DFT results

1. formation of 2 N* from surface-bound N₂ on the (0001) facet of Ru with NH already adsorbed at an areal density of 5.9 nm⁻², 1.02 nm² cell: harmonic transition-state theory on rev-vdW-DF2 (remark: this method missed its lab check on clean surfaces' barriers; the barrier may be too high, as the path starts above the reactants' lowest state) decadic logarithm of the forward rate coefficient in s⁻¹ at 200 °C -8.0, decadic logarithm of the forward rate coefficient in s⁻¹ at 300 °C -4.5, decadic logarithm of the forward rate coefficient in s⁻¹ at 400 °C -2.1, log10(k_rev/s⁻¹) at 300 °C, per site at unit coverages -9.8, log10 of the reactive sticking coefficient at 300 °C, neglecting site blocking by the layer -13.1